{"formula": "Ba4SnF10", "sg": "I4/m, no. 87", "case": "hole carriers", "xc": "HSE06 + SOC", "remark": "The holes are so heavy that they may hop rather than move in bands, which the calculation assumes", "S (900 K, doping 1e+18 cm⁻³) [μV/K]": 771, "S (900 K, doping 1e+19 cm⁻³) [μV/K]": 573, "S (900 K, doping 1e+20 cm⁻³) [μV/K]": 373, "S (900 K, doping 1e+21 cm⁻³) [μV/K]": 164}
{"formula": "MgTi2O5", "sg": "Cmc21, no. 36", "case": "negative charge carriers (e⁻)", "xc": "r2SCAN + SOC", "S (900 K, doping 1e+18 cm⁻³) [μV/K]": -785, "S (900 K, doping 1e+19 cm⁻³) [μV/K]": -587, "S (900 K, doping 1e+20 cm⁻³) [μV/K]": -389, "S (900 K, doping 1e+21 cm⁻³) [μV/K]": -194}